We ran HSE on a thin film exposing the (010) face of Ir2Pt (about 12 Å thick) and found that its calculated electronic band gap is 0.0 eV.